Simulation summary

P-4m2 AlInP2(001) [zincblende (100)] on F-43m CuBr(100), fit 2 by r2SCAN+rVV10 with HSE06 band edges (remark: this method missed its lab check) -> ΔE_v (AlInP2 relative to CuBr) -0.17 eV, ΔE_c (AlInP2 relative to CuBr) -0.17 eV
orthorhombic GeF2(011)/tetragonal InGaSb2(100) [zincblende (110)] heterostructure by r2SCAN+rVV10 with HSE06 band edges -> ΔE_v (GeF2 relative to InGaSb2) -2.88 eV, ΔE_c (GeF2 relative to InGaSb2) 2.14 eV
Fd-3m Ge(100) on Fm-3m AgCl(100) by r2SCAN+rVV10 with HSE06 band edges -> ΔE_v (Ge relative to AgCl) 1.01 eV, ΔE_c (Ge relative to AgCl) -0.68 eV
monoclinic Al2O3(100)/orthorhombic SrBi2Ta2O9(100) heterostructure by r2SCAN+rVV10 with HSE06 band edges -> ΔE_v (Al2O3 relative to SrBi2Ta2O9) 0.26 eV, ΔE_c (Al2O3 relative to SrBi2Ta2O9) 3.17 eV
rhombohedral KPrS2(10-14)/rhombohedral B6As(10-11) heterostructure by r2SCAN+rVV10 with HSE06 band edges (remark: 4f levels left out) -> ΔE_v (KPrS2 relative to B6As) -0.70 eV, ΔE_c (KPrS2 relative to B6As) -1.02 eV
Cmc21 BaZnF4(010) on I-42d AgInS2(110) by r2SCAN+rVV10 with HSE06 band edges -> ΔE_v (BaZnF4 relative to AgInS2) -3.54 eV, ΔE_c (BaZnF4 relative to AgInS2) 2.18 eV
hexagonal Al5C3N(0001)/trigonal BaZnO2(10-10) heterostructure by r2SCAN+rVV10 with HSE06 band edges -> ΔE_v (Al5C3N relative to BaZnO2) 1.35 eV, ΔE_c (Al5C3N relative to BaZnO2) -0.33 eV
cubic ZnS(110)/orthorhombic KAuO2(011) heterostructure by r2SCAN+rVV10 with HSE06 band edges -> ΔE_v (ZnS relative to KAuO2) 0.16 eV, ΔE_c (ZnS relative to KAuO2) 0.67 eV